DFT results

formula; symmetry; case; functional; remark; computed band gap [eV]
Ga4GeSb2Te (100); I-42m, tetragonal; 9.0 Å film; HISS; -; 0.58
Zr2Ge; -; (100) film, about 8 Å thick; HSEsol; -; 0.00
TaCoCuAl (110); F-43m, cubic; 10.5 Å film; DFT (PBEsol); -; 0.00
Hf2CoSn (100); P2_1/m, monoclinic; 16.3 Å film; HSEsol; -; 0.00
HfNbCrN3; C2/m, monoclinic; -; HISS; not the ground state; 0.00
Ni2AuIn4 (10-11); R-3m, rhombohedral; 10.7 Å film; HSE06 hybrid DFT; -; 0.00
TiCoNiZn; F-43m; -; HSE06 hybrid DFT; -; 0.00
ScZrN2; R-3m; -; HISS; -; 0.00
SrCo2O3; Cmmm, orthorhombic; -; r²SCAN+rVV10; -; 0.00
Sc3As2S (010); Immm, orthorhombic; 8.0 Å film; HSE03; -; 0.00
IrRhCoAl3; P4mm, tetragonal; -; r²SCAN+rVV10; -; 0.00
Hf2Pt2AlSb (110); I-42d, tetragonal; 6.6 Å film; vdW-DF-cx; -; 0.00